Calculated properties

Crystal & Symmetry & Case & Method & Remark & Result \\
\hline
KAlSeTe & No. 4 & - & DFT (LDA) & - & hole effective mass m$_h$* harmonically averaged over directions 1.360 m0 \\
CdCr$_2$GeO$_6$ & No. 146 & constrained to the CdCr$_2$SnO$_6$ lattice & DFT-r2SCAN & doubtful & hole effective mass m$_h$* harmonically averaged over directions 5.505 m0 \\
potassium hexafluoroantimonate (KSbF$_6$) & No. 148 & - & DFT-PBEsol & doubtful & hole effective mass m$_h$* harmonically averaged over directions 7.888 m0 \\
C$_8$H$_4$N$_2$ & No. 14 & - & DFT-r2SCAN & doubtful & hole effective mass m$_h$* harmonically averaged over directions 2.285 m0 \\
thiourea (CH$_4$N$_2$S) & No. 14 & at p = 4 GPa & DFT (LDA) & - & hole effective mass m$_h$* harmonically averaged over directions 1.834 m0 \\
Ba$_2$UNiO$_6$ & No. 225 & - & PBEsol+U & doubtful & hole effective mass m$_h$* harmonically averaged over directions 1.343 m0 \\
M-type lutetium tantalate & - & +0.5% (001) biaxial strain & DFT-PBEsol & - & hole effective mass m$_h$* harmonically averaged over directions 1.797 m0; strain energy 0.376 meV atom⁻¹; ⟨σ$_∥$⟩ (tension positive) 1.305 GPa \\
LaAlF$_6$ & No. 225 & uniaxial [110] strain of -1% & DFT-PBEsol & doubtful & hole effective mass m$_h$* harmonically averaged over directions 5.617 m0 \\
Ba$_2$SnTeS$_6$ & No. 31 & - & AM05 & - & hole effective mass m$_h$* harmonically averaged over directions 0.992 m0 \\
Cs$_2$Na$_2$HfSe$_4$ & No. 21 & - & DFT-r2SCAN & - & hole effective mass m$_h$* harmonically averaged over directions 1.423 m0 \\
K$_2$CaPbI$_6$ & No. 225 & - & DFT-PBEsol & doubtful & hole effective mass m$_h$* harmonically averaged over directions 1.005 m0 \\
Mo$_4$Te$_7$Se & No. 8 & - & TPSS & - & hole effective mass m$_h$* harmonically averaged over directions 1.778 m0 \\
Rb4BeAsP & Cm & - & r²SCAN+D3(BJ)-ATM & doubtful & hole effective mass m$_h$* harmonically averaged over directions 1.982 m0 \\
Pb$_2$Cu$_2$Cr$_2$TeS$_5$ & No. 6 & - & SCAN+rVV10 & doubtful: the gap is so narrow that the bands may be inverted & hole effective mass m$_h$* harmonically averaged over directions 1.646 m0 \\
IGZO (InGaZnO$_4$) & No. 160 & - & vdW-DF-C09 & doubtful & hole effective mass m$_h$* harmonically averaged over directions 1.090 m0 \\
Pb4Zr3O10 & I4/mmm & - & DFT-r2SCAN & - & hole effective mass m$_h$* harmonically averaged over directions 0.634 m0; median optical transition energy 6.212 eV \\
chlorogermane (GeH$_3$Cl) & No. 36 & (001) in-plane biaxial strain of +2%, no out-of-plane cell relaxation & r²SCAN+D3(BJ) & doubtful & hole effective mass m$_h$* harmonically averaged over directions 1.496 m0 \\
otavite (cadmium carbonate) & - & - & DFT-r2SCAN & - & hole effective mass m$_h$* harmonically averaged over directions 1.657 m0 \\
SiH8 & I-4m2 & - & MS1 & doubtful & hole effective mass m$_h$* harmonically averaged over directions 4.360 m0 \\
KB$_2$AsO$_6$ & No. 148 & - & SCAN & doubtful & hole effective mass m$_h$* harmonically averaged over directions 3.102 m0 \\
AuInGeSe2S2 & C2 & -1.6% uniaxial strain along [100] & DFT (LDA) & doubtful & hole effective mass m$_h$* harmonically averaged over directions 0.236 m0 \\
K$_4$NaLiB$_2$P$_4$ & No. 8 & at p = 3 GPa & DFT-PBEsol & - & hole effective mass m$_h$* harmonically averaged over directions 0.985 m0; median optical transition energy 4.049 eV \\
C$_{14}$H$_4$Te$_{12}$ & No. 4 & - & r²SCAN+D4 & - & hole effective mass m$_h$* harmonically averaged over directions 0.868 m0 \\
In2Ga3P5 & Imm2 & +1.6% biaxial strain in the (100) plane, other dimensions held & r²SCAN+D4 & - & hole effective mass m$_h$* harmonically averaged over directions 0.230 m0; strain energy 6.836 meV atom⁻¹; ⟨σ$_∥$⟩ (tension positive) 2.993 GPa \\
Sn$_2$Hg$_2$S$_3$Te & No. 160 & - & DFT-r2SCAN & - & hole effective mass m$_h$* harmonically averaged over directions 0.238 m0 \\
C$_8$H$_{12}$O$_4$ & No. 2 & at p = 8 GPa & r²SCAN+D3(BJ)-ATM & - & hole effective mass m$_h$* harmonically averaged over directions 1.913 m0 \\
CO2-III & Cmce & - & rev-vdW-DF2 & - & hole effective mass m$_h$* harmonically averaged over directions 2.841 m0 \\
NaScAg$_2$Cl$_6$ & No. 146 & at p = 6 GPa & optPBE-vdW & - & hole effective mass m$_h$* harmonically averaged over directions 3.422 m0 \\
Sc$_2$Si$_4$O$_{11}$ & No. 2 & uniaxially strained by +1.6% along [100], zero transverse strain & rev-vdW-DF2 & doubtful & hole effective mass m$_h$* harmonically averaged over directions 5.960 m0 \\
RbK2Ag3C6 & C2/m & - & DFT-r2SCAN & - & hole effective mass m$_h$* harmonically averaged over directions 1.011 m0 \\
Sc$_4$In$_3$N$_7$ & No. 107 & - & vdW-DF-C09 & doubtful: the gap is so narrow that the bands may be inverted & hole effective mass m$_h$* harmonically averaged over directions 0.722 m0 \\
PbSnZnSe$_3$ & No. 156 & - & DFT-r2SCAN & doubtful: it relaxed to a cell whose proportions differ from the given one's by over 8% & hole effective mass m$_h$* harmonically averaged over directions 0.357 m0 \\